Computed values

r2SCAN+rVV10//rev-vdW-DF2 predicts that HN(CH3)2 on tetragonal MoSi2(112) with Si termination (remark: the same calculation in rev-vdW-DF2 missed its lab check) has an adsorption energy, with more negative values meaning stronger binding of -1.57 eV and a formation energy w.r.t. CH4(g) + NH3(g) + H2(g) of 0.54 eV.
CCSD(T)-corrected RPA+rSE//r2SCAN+rVV10 gives HfCl4 on alpha-cristobalite SiO2(101) bearing 4.9 surface Si-CH3 groups per nm² (coverage 0.61 per nm², intact) (remark: not checked against measurements) an E_ad (negative values indicate attraction to the surface) of -0.31 eV.
ωB97M-V//r2SCAN+rVV10 predicts that AlMe3 adsorbed on bare GaAs(110) (coverage 0.74 per nm², intact) (remark: the same calculation in r2SCAN+rVV10 missed its lab check; counts from the monomer, though the vapour can be largely dimers) has an E_ad (negative values indicate attraction to the surface) of -1.22 eV.
vdW-DF2 gives 1,3-dimethylimidazol-2-ylidene adsorbed on bare θ-TaN(0001), ending in Ta (coverage 1.12 per nm², intact) (remark: the same calculation in r2SCAN+rVV10 missed its lab check; the surface is metastable, as it has a lower form) an E_ad (negative values indicate attraction to the surface) of -3.08 eV.
HSE06-D3//r2SCAN+rVV10 predicts that CF3COOH adsorbate on a substrate-free MoS2 monolayer (coverage 0.72 per nm², intact) (remark: not checked against measurements) has an E_ad (negative values indicate attraction to the surface) of -0.39 eV.
HSE06-D3//r2SCAN+rVV10 gives the NbCl5/Si(100) adsorption system, bare p(2×2) substrate with buckled dimers (coverage 0.85 per nm², intact) (remark: the same calculation in r2SCAN+rVV10 missed its lab check; the gap nearly closes, so it's sensitive to the cell and method; at best metastable, as a reacted form is lower in r2SCAN+rVV10) an E_ad (negative values indicate attraction to the surface) of -3.28 eV.
r2SCAN+rVV10//rev-vdW-DF2 gives C2H2 on N-precovered Rh(111) (4.0 N/nm²) (1.01 nm² cell) (remark: the same calculation in rev-vdW-DF2 missed its lab check on clean surfaces; the slab's lower magnetic state isn't used) an adsorption energy, with more negative values meaning stronger binding of -2.85 eV and a change in E_ads with respect to the pristine surface (positive = less strongly bound) of 0.30 eV.
RPBE//rev-vdW-DF2 gives Cu(dmap)2 adsorbed on Al-terminated θ-CuAl2(001) precovered with 1.1 dmap per nm² (1.83 nm² cell, dmap: 1-dimethylamino-2-propoxide) (remark: the same calculation in rev-vdW-DF2 missed its lab check on clean surfaces; the surface itself rearranges) an adsorption energy, with more negative values meaning stronger binding of -1.72 eV and a change in E_ads with respect to the pristine surface (positive = less strongly bound) of 0.96 eV.
r2SCAN+rVV10//rev-vdW-DF2 predicts that Al(hfac)(CH3)2 adsorbed on Cu(111) (hfac: hexafluoroacetylacetonate) (remark: the same calculation in rev-vdW-DF2 missed its lab check) has an adsorption energy, with more negative values meaning stronger binding of -0.83 eV and a formation energy E_f with respect to solid aluminum and gaseous CH4, H2O, HF and H2 of 9.13 eV.
RPBE-D3//r2SCAN+rVV10 gives MoO2Cl2 on GaN(0001), top Ga atoms three-quarters OH-terminated and one-quarter H2O-terminated (coverage 0.95 per nm², intact) (remark: not checked against measurements; the slab has an unscreened polarization field; the surface is metastable, as it has a lower form; a bond of the surface opens) an E_ad (negative values indicate attraction to the surface) of -0.62 eV.
HSE06-D3//r2SCAN+rVV10 gives TaF5 adsorbate on a bare α-Al2O3(0001) slab (coverage 0.73 per nm², intact) (remark: not checked against measurements; counts from the monomer, though the vapour can be largely dimers) an E_ad (negative values indicate attraction to the surface) of -4.44 eV.
ωB97M-V//r2SCAN+rVV10 gives WCl6 adsorbed on hydroxylated monoclinic HfO2(-111), with 2.3 terminal OH and 2.3 bridging OH per nm² (coverage 0.76 per nm², intact) (remark: not checked against measurements; at best metastable, as a reacted form is lower in r2SCAN+rVV10; a bond of the surface opens) an E_ad (negative values indicate attraction to the surface) of -1.78 eV.
rev-vdW-DF2 gives MoOCl4 on a (2×1)-O overlayer at threefold hollows on Mo(110), θ_O = 1/2 ML (coverage 0.89 per nm², intact) (remark: not checked against measurements; partly dissociated, with a bond stretched by over 18%; at best metastable, as a reacted form is lower in r2SCAN+rVV10) an E_ad (negative values indicate attraction to the surface) of -2.67 eV.
rev-vdW-DF2 gives Zr(NMe2)4 adsorbed on bare CoSi2(111), ending in a Si-Co-Si trilayer (coverage 0.91 per nm², intact) (remark: not checked against measurements) an E_ad (negative values indicate attraction to the surface) of -3.59 eV.
ωB97M-V//r2SCAN+rVV10 gives H2 adsorbed on β-Si3N4(0001) with 6.0 OH and 6.0 NH per nm² (coverage 0.67 per nm², intact) (remark: not checked against measurements; the surface is metastable, as it has a lower form) an E_ad (negative values indicate attraction to the surface) of -0.08 eV.
vdW-DF2 gives HfF4 adsorbed on Ru(0001), with a quarter layer of O in hcp hollows (2×2) (coverage 0.99 per nm², intact) (remark: not checked against measurements) an E_ad (negative values indicate attraction to the surface) of -1.05 eV.
optB88-vdW//rev-vdW-DF2 predicts that SiBr3CH3 on tetragonal WSi2(112) with Si termination (remark: the same calculation in rev-vdW-DF2 missed its lab check) has an adsorption energy, with more negative values meaning stronger binding of -0.64 eV and a formation energy ΔE_f with respect to gaseous CH4, SiH4, HBr and H2 of -2.96 eV.
HSE06-D3//r2SCAN+rVV10 predicts that aniline adsorbed on hydroxylated monoclinic ZrO2(-111), with 4.5 bridging OH per nm² (coverage 0.75 per nm², intact) (remark: not checked against measurements; a bond of the surface opens) has an E_ad (negative values indicate attraction to the surface) of -1.72 eV.
HSE06-D3//r2SCAN+rVV10 predicts that SiH2I2* on β-Ga2O3(010) fluorinated with 2.9 on-top and 8.7 bridging F per nm² (coverage 0.73 per nm², intact) (remark: not checked against measurements; the surface is metastable, as it has a lower form; at best metastable, as a reacted form is lower in r2SCAN+rVV10) has an E_ad (negative values indicate attraction to the surface) of -1.17 eV.
rev-vdW-DF2 predicts that BF3/RuAl(110), clean surface (coverage 1.00 per nm², intact) (remark: the same calculation in r2SCAN+rVV10 missed its lab check) has an E_ad (negative values indicate attraction to the surface) of -0.20 eV.
RPBE-D3//r2SCAN+rVV10 predicts that aniline adsorbed on bare anatase TiO2(101) (coverage 0.86 per nm², intact) has an E_ad (negative values indicate attraction to the surface) of -1.33 eV.
r2SCAN+rVV10//rev-vdW-DF2 predicts that Al(Me-amd)(C2H5)2 adsorbed on Al/Ir-terminated IrAl(110) (Me-amd: N,N'-dimethylacetamidinate) (remark: the same calculation in rev-vdW-DF2 missed its lab check) has an adsorption energy, with more negative values meaning stronger binding of -2.45 eV and a formation energy referenced to solid Al and gas-phase CH4, NH3 and H2 of 4.57 eV.
rev-vdW-DF2 gives TiF4 adsorbed on bare W(110) (coverage 0.88 per nm², intact) (remark: the same calculation in r2SCAN+rVV10 missed its lab check) an E_ad (negative values indicate attraction to the surface) of -1.84 eV.
optB88-vdW//rev-vdW-DF2 predicts that cyclo[CH2CH2CH2CH2CH2]* on Ir(111) (remark: the same calculation in rev-vdW-DF2 missed its lab check) has an adsorption energy, with more negative values meaning stronger binding of -0.70 eV and a formation energy w.r.t. CH4(g) + H2(g) of 2.78 eV.
r2SCAN+rVV10 predicts that Ti(OMe)4 adsorbed on bare Ge(100), with buckled dimers (p(2×2)) (coverage 0.78 per nm², intact) (remark: this method missed its lab check; counts from the monomer, though the vapour can be largely dimers) has an E_ad (negative values indicate attraction to the surface) of -1.57 eV.
ωB97M-V//r2SCAN+rVV10 predicts that GaMe3 adsorbed on bare bixbyite Y2O3(111) (coverage 0.52 per nm², intact) (remark: not checked against measurements) has an E_ad (negative values indicate attraction to the surface) of -2.19 eV.
rev-vdW-DF2 predicts that CF4/NiSi(010), clean surface, Pnma setting (b shortest) (coverage 0.89 per nm², intact) (remark: not checked against measurements; the thin slab distorts; the surface is metastable, as it has a lower form) has an E_ad (negative values indicate attraction to the surface) of -0.14 eV.